Computed values

CHGNet 0.3.0+D3(BJ) (machine-learned potential) gives a (110) slab of Cs2HgO2 (cesium mercury oxide) (I4/mmm) (slab thickness = 6.4 Å) a surface energy per unit area of 0.21 J m⁻².

PET-OMAD-S (machine-learned potential) predicts that a (001)-oriented Hf3CN2 surface (I4/mmm) (slab thickness = 6.9 Å) has a surface energy per unit area of 1.30 J m⁻².

LDA gives a (11-20)-oriented Al2CS surface (R3m) (slab thickness = 6.9 Å) (remark: doubtful: it includes the strain energy of another functional's geometry) a surface energy per unit area of 1.43 J m⁻².

PET-MAD-S 1.6 (machine-learned potential) predicts that the (11-20) surface of Ga2NAs (R3m) (5.4 Å film) has a surface energy per unit area of 0.49 J m⁻².

PW91 predicts that a (010)-oriented ordered Hf0.5Ti0.5Si surface (P2_1/m) (slab thickness = 9.2 Å) (remark: doubtful: it includes the strain energy of another functional's geometry) has a surface energy per unit area of 1.82 J m⁻².

PBEsol gives a (10-11)-oriented dimolybdenum nitride surface (R-3m) (slab thickness = 7.4 Å) a surface energy per unit area of 2.56 J m⁻².

PBEsol gives a (10-10) slab of KSnAs (potassium tin arsenide) (P6_3mc) (slab thickness = 14.2 Å) a surface energy per unit area of 0.62 J m⁻².

r2SCAN predicts that the (11-20) surface of In2CO (P3m1) (5.6 Å film) has a surface energy per unit area of 1.13 J m⁻².

rVV10 predicts that a (110) slab of TaVC2 (tantalum vanadium carbide) (P4/mmm) (slab thickness = 10.9 Å) (remark: doubtful: it includes the strain energy of another functional's geometry) has a surface energy per unit area of 1.59 J m⁻².

PET-OMAD-S (machine-learned potential) predicts that a (001) slab of W2MoSi6 (tungsten molybdenum silicide) (C222) (slab thickness = 13.2 Å) has a surface energy per unit area of 1.89 J m⁻².

PET-MAD-S 1.6 (machine-learned potential) predicts that a (110)-oriented zinc-blende ZnS surface (slab thickness = 7.6 Å) has a surface energy per unit area of 0.54 J m⁻².

LDA predicts that a (100)-oriented ordered Sn0.5Si0.5O2 surface (I-4) (slab thickness = 8.0 Å) has a surface energy per unit area of 0.56 J m⁻².

PBE gives the (010) surface of Fe2CoPt (Immm) (6.4 Å film) a surface energy per unit area of 1.91 J m⁻².

PBEsol gives a (001) slab of sodium hexafluoroarsenate(V) (Fm-3m) (slab thickness = 8.1 Å) a surface energy per unit area of 0.08 J m⁻².

PBE gives a (11-20) slab of Co-Fe compound CoFe (P-6m2) (slab thickness = 6.1 Å) (remark: doubtful: it includes the strain energy of another functional's geometry) a surface energy per unit area of 2.71 J m⁻².

SevenNet-0 (machine-learned potential) predicts that the (11-20) surface of Ni2GaAl2 (P3m1) (8.0 Å film) has a surface energy per unit area of 1.09 J m⁻².